DFT results

| Compound | System | Functional | Remark | Result |
|---|---|---|---|---|
| gas-phase reaction GaH2(NEt2) → GaH2 + NEt2 | - | CCSD(T)//PBE0-D3(BJ) | not checked against measurements | BDE_298 345.8 kJ mol⁻¹ |
| the gas-phase reaction Zr(NHMe)(NMe2)3 → Zr(NMe2)3 + NHMe | - | ωB97M(2)//PBE0-D3(BJ) | not checked against measurements | BDE_298 388.6 kJ mol⁻¹ |
| gas-phase reaction SiI(NMe2)3 → Si(NMe2)3 + I | - | ωB97M(2)//PBE0-D3(BJ) | - | BDE_298 349.8 kJ mol⁻¹ |
| gas-phase reaction WF6(PH3) → WF6 + PH3 | - | ωB97M(2)//PBE0-D3(BJ) | this method missed its lab check; a ligand is only loosely held | BDE_298 0.3 kJ mol⁻¹ |
| gas-phase reaction LaCp3(SMe2) → LaCp3 + Me2S | - | CCSD(T)//PBE0-D3(BJ) | not checked against measurements | BDE_298 72.1 kJ mol⁻¹ |
| gas-phase reaction TaHF4 → TaHF3 + F | - | CCSD(T)//PBE0-D3(BJ) | - | BDE_298 590.9 kJ mol⁻¹ |
| gas-phase reaction TeMeBr → TeMe + Br | - | ωB97M(2)//PBE0-D3(BJ) | spin-orbit coupling is treated only roughly | BDE_298 212.7 kJ mol⁻¹ |
| gas-phase reaction Rh(EtCp)(chd) → Rh(EtCp) + chd | chd: 1,3-cyclohexadiene | ωB97M-V//PBE0-D3(BJ) | not checked against measurements; unsure, as CCSD(T) disagrees | BDE_298 312.5 kJ mol⁻¹; Gibbs energy change on reaction at 298 K and 1 bar 247 kJ mol⁻¹; Gibbs energy change on reaction at 500 K and 1 bar 201 kJ mol⁻¹; Gibbs energy change on reaction at 700 K and 1 bar 156 kJ mol⁻¹ |
| gas-phase reaction ZnCl(NMe2) → ZnCl + NMe2 | - | ωB97M-V//PBE0-D3(BJ) | not checked against measurements | BDE_298 275.1 kJ mol⁻¹; Gibbs energy change on reaction at 298 K and 1 bar 226 kJ mol⁻¹; Gibbs energy change on reaction at 500 K and 1 bar 192 kJ mol⁻¹; Gibbs energy change on reaction at 700 K and 1 bar 158 kJ mol⁻¹ |
| gas-phase reaction ScCp2(NEt2) → ScCp2 + NEt2 | - | CCSD(T)//PBE0-D3(BJ) | not checked against measurements | BDE_298 332.7 kJ mol⁻¹ |
| gas-phase reaction GaMe2(OiPr) → GaMe(OiPr) + Me | - | CCSD(T)//PBE0-D3(BJ) | not checked against measurements | BDE_298 318.3 kJ mol⁻¹ |
| gas-phase reaction Ga(OEt)3 → Ga(OEt)2 + OEt | - | ωB97M-V//PBE0-D3(BJ) | not checked against measurements | BDE_298 361.4 kJ mol⁻¹; Gibbs energy change on reaction at 298 K and 1 bar 301 kJ mol⁻¹; Gibbs energy change on reaction at 500 K and 1 bar 257 kJ mol⁻¹; Gibbs energy change on reaction at 700 K and 1 bar 214 kJ mol⁻¹ |
| gas-phase reaction AlMeCl2(OH2) → AlMeCl2 + H2O | - | ωB97M(2)//PBE0-D3(BJ) | this method missed its lab check | BDE_298 96.5 kJ mol⁻¹ |
| gas-phase reaction Zr(NMe2)3(OiPr) → Zr(NMe2)2(OiPr) + NMe2 | - | ωB97M(2)//PBE0-D3(BJ) | not checked against measurements | BDE_298 369.2 kJ mol⁻¹ |
| the gas-phase reaction NbF → Nb + F | - | r2SCAN-D4//PBE0-D3(BJ) | not checked against measurements; spin-orbit coupling is treated only roughly | BDE_298 561.2 kJ mol⁻¹ |
| gas-phase reaction ZrCl → Zr + Cl | - | r2SCAN-D4//PBE0-D3(BJ) | not checked against measurements; spin-orbit coupling is treated only roughly; a ground state's spin is unsure | BDE_298 496.4 kJ mol⁻¹ |
| the gas-phase reaction TiCl(OH)3 → TiCl(OH)2 + OH | - | PBE0-D3(BJ) | not checked against measurements | BDE_298 422.2 kJ mol⁻¹; ΔrS(298 K, 1 bar) 167 J/(mol K) |
| the gas-phase reaction PH2(NHMe) → PH2 + NHMe | - | ωB97M(2)//PBE0-D3(BJ) | not checked against measurements | BDE_298 308.0 kJ mol⁻¹ |
| gas-phase reaction TiCl4(CO) → TiCl4 + CO | - | PBE0-D3(BJ) | not checked against measurements | BDE_298 4.7 kJ mol⁻¹; ΔrS(298 K, 1 bar) 130 J/(mol K) |
| gas-phase reaction Ir(acac)(chd) → Ir(acac) + chd | acac: acetylacetonato, chd: 1,3-cyclohexadiene | ωB97M(2)//PBE0-D3(BJ) | not checked against measurements | BDE_298 436.4 kJ mol⁻¹ |
| the gas-phase reaction AsI3 → AsI2 + I | - | r2SCAN-D4//PBE0-D3(BJ) | - | BDE_298 177.6 kJ mol⁻¹ |
| gas-phase reaction AlH2(OSiMe3) → AlH2 + OSiMe3 | - | r2SCAN-D4//PBE0-D3(BJ) | not checked against measurements | BDE_298 535.1 kJ mol⁻¹ |
| gas-phase reaction SF2 → SF + F | - | ωB97M-V//PBE0-D3(BJ) | not checked against measurements | BDE_298 379.0 kJ mol⁻¹; Gibbs energy change on reaction at 298 K and 1 bar 341 kJ mol⁻¹; Gibbs energy change on reaction at 500 K and 1 bar 315 kJ mol⁻¹; Gibbs energy change on reaction at 700 K and 1 bar 289 kJ mol⁻¹ |
| gas-phase reaction BCl3(NHMe2) → BCl3 + HNMe2 | - | ωB97M-V//PBE0-D3(BJ) | this method missed its lab check | BDE_298 135.0 kJ mol⁻¹; Gibbs energy change on reaction at 298 K and 1 bar 83 kJ mol⁻¹; Gibbs energy change on reaction at 500 K and 1 bar 47 kJ mol⁻¹; Gibbs energy change on reaction at 700 K and 1 bar 13 kJ mol⁻¹ |
| gas-phase reaction PH2Ph → PH2 + Ph | - | ωB97M(2)//PBE0-D3(BJ) | not checked against measurements; a structure keeps a stray imaginary mode | BDE_298 352.5 kJ mol⁻¹ |
| gas-phase reaction SnMe3(vinyl) → SnMe3 + vinyl | - | r2SCAN-D4//PBE0-D3(BJ) | not checked against measurements | BDE_298 293.8 kJ mol⁻¹ |
| the gas-phase reaction TiCl4(PH3) → TiCl4 + PH3 | - | PBE0-D3(BJ) | not checked against measurements | BDE_298 24.1 kJ mol⁻¹; ΔrS(298 K, 1 bar) 135 J/(mol K) |
| gas-phase reaction BiMe2(tBu) → BiMe2 + tBu | - | ωB97M(2)//PBE0-D3(BJ) | not checked against measurements | BDE_298 192.0 kJ mol⁻¹ |
| gas-phase reaction SnCl3(hmds) → SnCl3 + hmds | hmds: bis(trimethylsilyl)amido | CCSD(T)//PBE0-D3(BJ) | not checked against measurements | BDE_298 341.2 kJ mol⁻¹ |
| gas-phase reaction BiH3 → BiH2 + H | - | CCSD(T)//PBE0-D3(BJ) | not checked against measurements | BDE_298 246.1 kJ mol⁻¹ |
| gas-phase reaction SiCl3(NSi2H6) → SiCl3 + NSi2H6 | NSi2H6: disilylamido | PBE0-D3(BJ) | not checked against measurements | BDE_298 462.2 kJ mol⁻¹; ΔrS(298 K, 1 bar) 203 J/(mol K) |
| gas-phase reaction Ga(allyl)3 → Ga(allyl)2 + allyl | - | CCSD(T)//PBE0-D3(BJ) | not checked against measurements; the program warned about an electronic state | BDE_298 248.7 kJ mol⁻¹ |